DFT results

| crystal | symmetry | method | lowest optical phonon at the zone centre (negative if imaginary) [cm⁻¹] |
|---|---|---|---|
| CLaNi2P | Cmcm, orthorhombic | DFT-r2SCAN | 105.8 |
| CuHgSe2 | P3m1, trigonal | DFT-r2SCAN | 13.81 |